Task: estimate the PBEsol result for Sc₂Co₃Ga in P6₃/mmc, no. 194 (remark: doubtful: it relaxed to a cell whose proportions differ from the given one's by over 8%).
Answer: volume 13.6 Å³ per atom

Task: estimate the r2SCAN+D3(BJ)-ATM result for Ga substituting for Zn (site 1 of 3) in HgZn2O3 in Fdd2 (1 in 8).
Answer: substitution energy -1.20 eV

Q: What does LAK give for a zirconium-for-aluminum substitution (Zr_Al) in theta-Al₂Cu (x_Zr = 25%)?
A: The density of states within about 0.4 eV of the Fermi level is 0.445 states/eV per atom.

Q: What does r2SCAN+rVV10 give for a neutral S vacancy (site 3 of 3) in WMoS3Te in R3m (24-atom cell, from the pure elements)?
A: The formation energy is 3.90 eV.